Calculated properties

Within DFT (r2SCAN), the (001) surface of Zr6C3O2 (C2/m) is found to have a surface energy σ of 1.6 J/m². cubic Ge1 Pb3 Te4 (No. 221) was studied in r2SCAN+rVV10, where its theoretical band gap equals 0.4 eV. pyrochlore Y2Ti2O7 was studied in DFT-PBEsol, where its formation enthalpy equals -3.4 eV per atom. As measured, Y2Ti2O7 (Fd-3m) has a formation enthalpy of -3874 kJ/mol (298 K). Within DFT (r2SCAN), Y4Ge3 (I-43d) is found to have a bulk modulus B of 71 GPa. monoclinic As3 Cd2 P1 Sn2 (No. 5) was studied in HSE06 with spin-orbit coupling where it matters, at 300 K, where its m*_DOS,h (HSE06) equals 0.32 m_e. Within DFT (r2SCAN), trigonal Ga3 Ge2 O14 Sr3 Ta1 (No. 150) is found to have a cell volume per atom of 14 Å³/atom. Within RPBE, the (0001) surface of Hf3Se2 (P63/mmc) (slab: large) is found to have a H adsorption energy (RPBE) of -1.00 eV. Within GW (G₀W₀@r2SCAN), tetragonal Ga2 Ge1 Se1 (No. 122) (start: r²SCAN) is found to have a theoretical band gap of 1.3 eV. C15 ZrFe2 was studied in DFT (r2SCAN), where its density equals 7.53 g/cc, its energy relative to competing phases equals -80 meV per atom, its crystal binding energy relative to isolated atoms equals 5.21 eV per atom and its density of states at the Fermi level equals 0.60 per eV per atom. Experiment gives it a density of 7.7 g/cm³. Within DFT (r2SCAN), monoclinic Ni1 Ru1 S4 (010) (No. 14) is found to have a surface energy σ of 0.8 J/m². CaHg2Bi (I4/mmm) was studied in r2SCAN+rVV10, where its formation enthalpy equals -0.5 eV per atom. monoclinic O6 Si2 Ti1 (No. 5) was studied in r2SCAN+rVV10, where its bulk modulus B equals 26 GPa.